Calculations on a Sb_{Se} center (site 5 of 5) in TiSn2SSe5 (space group P3m1) (1 out of 20) with DFT (LDA) yield a substitution energy E_sub of 1.4 eV.
Calculations on a Fe_{Mn} center in MnSe (space group R-3m) (1 out of 14) with DFT-PBEsol (remark: doubtful: it includes the strain energy of another functional's geometry) yield a substitution energy E_sub of 1.1 eV.
Calculations on a S_{Bi} center in Ca3TiCBi2 (space group P-6m2) (1 out of 8) with MACE-MPA-0 (machine-learned potential) yield a substitution energy E_sub of -1.4 eV.
Calculations on Sn substituting for Tl (site 5 of 5) in Li6CdTl5 (space group P3m1) (1 in 15) with revTPSS (remark: doubtful: it includes the strain energy of another functional's geometry) yield a substitution energy E_sub of -0.4 eV.